Computed values

crystal, space group, system, method, remark, formation energy [eV]
InGaAlSb3, Cm, "neutral Ga-on-In antisite, 36-atom cell, from the pure elements", PET-OMAD-S (machine-learned potential), -, -0.06
Ag1 Au1 In6 Ni4, P2/m, "point defect V_Ni⁰ (site 2 of 4), supercell size: 36 atoms, reference: pure elements", DFT (r2SCAN), -, 0.86
HfTa5C6, P-3m1, "neutral Ta vacancy (site 2 of 3), 48-atom cell, from the pure elements", hybrid DFT (HSE06), doubtful: it includes the strain energy of another functional's geometry, 4.64
Pt1 Se1 Te1, P3m1, "point defect V_Te⁰ (site 4 of 4), supercell size: 36 atoms, reference: pure elements", r2SCAN+rVV10, -, 1.68
Sc2 Te3, Immm, "point defect V_Sc⁰, tellurium-rich, 45 atoms/cell", hybrid DFT (HSE06), doubtful: it includes the strain energy of another functional's geometry, 1.94
Fe1 Ir2 Rh1, Pmm2, "point defect V_Ir⁰ (next to 4 Fe, 6 Ir and 2 Rh), supercell size: 32 atoms, reference: pure elements", DFT (r2SCAN), not the ground state; doubtful, 2.07
Ca2 Ir4 Si3 Ta1, P-4m2, "point defect V_Si⁰ (4-fold site), supercell size: 30 atoms, reference: pure elements", SevenNet-l3i5 (machine-learned potential), -, 2.98
Cd1 Hg5 S1 Te5, Cm, "point defect Cd_i⁰, supercell size: 36 atoms, reference: pure elements", r2SCAN+D3(BJ)-ATM, doubtful: it includes the strain energy of another functional's geometry, 0.64